CoIr2 (P-3m1), (0001) surface, 12.7 Å film
functional: PBEsol
workfunction: 5.56 eV

Ti3SnS8, bismuth substituting for titanium (Bi_Ti) in a sheet, 1 in 9
functional: PBE
workfunction: 6.33 eV

chromium mononitride (CrN) (P-6m2), (11-20) surface, 5.4 Å film
functional: PBE
workfunction: 4.57 eV

LiRh2As(110) slab (Fm-3m), 8.3 Å film
functional: r2SCAN
workfunction: 4.04 eV

TiSnS4 (C2/m), 2D sheet, 2 layers
functional: PBE+D3(BJ)
remark: doubtful
workfunction: 6.33 eV

ordered AsSbSe1.5Te1.5, neutral arsenic antisite on the selenium site (As_Se) (next to 1 Sb) in a sheet, 30-atom cell
functional: PBE
remark: doubtful
workfunction: 4.85 eV

HfSn2Te3S2Se, sheet
functional: PBEsol
workfunction: 5.53 eV

Ti2CrN3(001) slab (Immm), 17.5 Å film
functional: PBEsol
workfunction: 3.44 eV

MnP-type zirconium monotelluride(001) slab (Pnma), 14.0 Å film
functional: PBE
workfunction: 3.75 eV

nickel disilicide (NiSi2) (Fm-3m), (111) surface, 6.2 Å film
functional: PBEsol
workfunction: 4.55 eV
lab value: NiSi2 (Fm-3m): work function = 5.03 eV

WGeSi(100) slab (I4mm), 8.1 Å film
functional: PBEsol
workfunction: 4.91 eV

B1 lanthanum monoselenide(001) slab, 9.2 Å film
functional: PBE+SOC
workfunction: 2.40 eV